Computed values

compound & symmetry & case & functional & result \\
\hline
Rh2Cu3 & R-3m & - & r2SCAN & wavenumber of the lowest-lying optical phonon at the Brillouin zone centre (negative if imaginary) 70.51 cm⁻¹ \\
Rh5 Zn1 & P4/mmm & +2.4% biaxial strain in the (001) plane & SevenNet-0 (machine-learned potential) & wavenumber of the lowest-lying optical phonon at the Brillouin zone centre (negative if imaginary) 66.97 cm⁻¹ \\
MnCo2Ge & Fm-3m & -3% biaxial strain in the (001) plane & r2SCAN & wavenumber of the lowest-lying optical phonon at the Brillouin zone centre (negative if imaginary) 219.8 cm⁻¹ \\
Ti2MoRu & P4/mmm & - & PBEsol & wavenumber of the lowest-lying optical phonon at the Brillouin zone centre (negative if imaginary) 146.4 cm⁻¹ \\
Ag2 Cd1 S1 Se3 Si1 & Cm & -1% biaxial strain in the (001) plane & HSE06 & wavenumber of the lowest-lying optical phonon at the Brillouin zone centre (negative if imaginary) 35.55 cm⁻¹ \\
C1 Lu1 S1 Sc1 & R3m & - & HSE06 & wavenumber of the lowest-lying optical phonon at the Brillouin zone centre (negative if imaginary) 151.3 cm⁻¹ \\
HgAl2SeTe3 & P1 & - & r2SCAN & wavenumber of the lowest-lying optical phonon at the Brillouin zone centre (negative if imaginary) 38.23 cm⁻¹ \\
ε-InSe & P-6m2 & +0.5% uniaxial strain along [11-20] & rVV10 & wavenumber of the lowest-lying optical phonon at the Brillouin zone centre (negative if imaginary) 18.95 cm⁻¹ \\
CuSn2GaO4 & C2/m & +3% uniaxial strain along [001] & PBEsol & wavenumber of the lowest-lying optical phonon at the Brillouin zone centre (negative if imaginary) 77.97 cm⁻¹ \\
As1 Bi1 Ga1 In1 & P3m1 & - & HSE06 & wavenumber of the lowest-lying optical phonon at the Brillouin zone centre (negative if imaginary) 35.45 cm⁻¹ \\
C1 Ge2 Si5 & P3m1 & +1.5% shear strain between [11-20] and [1-100] & r2SCAN & wavenumber of the lowest-lying optical phonon at the Brillouin zone centre (negative if imaginary) 77.38 cm⁻¹ \\
Zr8CN & Fm-3m & - & PBEsol & wavenumber of the lowest-lying optical phonon at the Brillouin zone centre (negative if imaginary) 57.87 cm⁻¹ \\
NaAgS & P63/mmc & - & PET-OMAD-S (machine-learned potential) & wavenumber of the lowest-lying optical phonon at the Brillouin zone centre (negative if imaginary) 51.56 cm⁻¹ \\
N2 Ru1 & Pnnm & - & r2SCAN & wavenumber of the lowest-lying optical phonon at the Brillouin zone centre (negative if imaginary) 185.1 cm⁻¹ \\
Ba2 Cu1 Zn1 & R3m & - & PBEsol & wavenumber of the lowest-lying optical phonon at the Brillouin zone centre (negative if imaginary) 45.00 cm⁻¹ \\
Al3 Co1 Ta2 & R-3m & - & PBEsol & wavenumber of the lowest-lying optical phonon at the Brillouin zone centre (negative if imaginary) 106.3 cm⁻¹; e-ph resistivity at room temperature (I ∥ ab) 39.71 μΩ cm; phonon contribution to the c-axis resistivity at room temperature 32.23 μΩ cm; λ 0.380; mean free path of electrons at room temperature 3.771 nm \\
Sn3GeS4 & Pm & - & r2SCAN+rVV10 & wavenumber of the lowest-lying optical phonon at the Brillouin zone centre (negative if imaginary) 42.71 cm⁻¹ \\
Cd3 Mg1 S2 Se2 & R3m & at 1.5 GPa & r2SCAN & wavenumber of the lowest-lying optical phonon at the Brillouin zone centre (negative if imaginary) 26.81 cm⁻¹; ε_∞ (isotropic average) 5.435; mean long-wavelength refractive index 2.331 \\
Ga1 Ni1 Ti1 & P-62m & - & r2SCAN & wavenumber of the lowest-lying optical phonon at the Brillouin zone centre (negative if imaginary) 131.0 cm⁻¹ \\
Hg1 Te2 Zn1 & P3m1 & +3% biaxial strain in the (11-20) plane, other dimensions held & PBEsol & wavenumber of the lowest-lying optical phonon at the Brillouin zone centre (negative if imaginary) 21.93 cm⁻¹ \\
Al4 As3 Ga1 N2 & R3m & +1.5% biaxial strain in the (0001) plane, other dimensions held & PBEsol & wavenumber of the lowest-lying optical phonon at the Brillouin zone centre (negative if imaginary) 47.65 cm⁻¹ \\
F1 Mn1 Se1 & P3m1 & +0.75% shear strain between [11-20] and [1-100] & rVV10 & wavenumber of the lowest-lying optical phonon at the Brillouin zone centre (negative if imaginary) 130.4 cm⁻¹ \\
Mo4 Nb1 Si1 & Amm2 & +2% uniaxial strain along [001], other dimensions held & r2SCAN & wavenumber of the lowest-lying optical phonon at the Brillouin zone centre (negative if imaginary) 99.89 cm⁻¹ \\
Nb1 Pd4 & I4/m & -1.5% biaxial strain in the (001) plane & r2SCAN & wavenumber of the lowest-lying optical phonon at the Brillouin zone centre (negative if imaginary) 134.3 cm⁻¹ \\